DFT results

Within r2SCAN on r2SCAN+rVV10 geometries, a surface Si atom (bonded to 3 O, and to O of the adsorbate; 0.1 Å below the adsorbate-free surface's top heavy atom) beside reacted O2 (turned into HO2 (with H from the slab, on Si)) on α-cristobalite SiO2(101) with 4.9 Si-H per nm² (coverage 0.61 per nm²) (remark: other products may be lower) is found to have a ground-state QTAIM charge of Si of 3.22 e and a Bader charge on Si in the core-hole state, including the charge of the hole of 3.48 e.

Within r2SCAN on r2SCAN+rVV10 geometries, a surface Si atom (bonded to H and 3 N; 0.2 Å below the adsorbate-free surface's top heavy atom) beside reacted H2 (split into H (on N) and H (on Si)) on bare β-Si3N4(0001) (coverage 0.67 per nm²) (remark: the surface is metastable, as it has a lower form; other products may be lower) is found to have a ground-state QTAIM charge of Si of 2.94 e and a Bader charge on Si in the core-hole state, including the charge of the hole of 2.67 e.